NbRuFeIn [F4̄3m, No. 216], -1.5% biaxial strain in the (001) plane / HSE06 / calculated E_gap: 0.8 eV
CdGa₄Sb₄S [R3m, No. 160], +2.4% uniaxial strain along [11-20] / r2SCAN / calculated E_gap: 0.2 eV
ZrNb₆C₂N₅ [Imm2, No. 44] / PBEsol / calculated E_gap: 0.0 eV
Pb₃Ag₂Zn₂P₄ [P3̄m1, No. 164] / HSE06 / calculated E_gap: 0.0 eV
Sr₃MgO₄ [Pm3̄m, No. 221] / DD-r2SCANH+SOC / calculated E_gap: 4.9 eV
NaAlAsH [P6₃mc, No. 186] / LDA (VWN) / calculated E_gap: 1.9 eV
Cs₄Au₂PBi [Amm2, No. 38] / r2SCAN+rVV10 / calculated E_gap: 1.1 eV
La₂AlO₂ [I4/mmm, No. 139], on the lattice of La2InO2 / HSEsol+SOC / calculated E_gap: 0.0 eV
GaB₅P₆ [P3m1, No. 156] / MS-B86bl / calculated E_gap: 0.0 eV
Ge₃SSe₂Te₃ [P3m1, No. 156] / HSEsol / calculated E_gap: 0.0 eV
InHSe [P-1] / BEEF-vdW / calculated E_gap: 1.2 eV
Ti₂Pd₂GaSb [Fdd2, No. 43] / HSE06 / calculated E_gap: 0.9 eV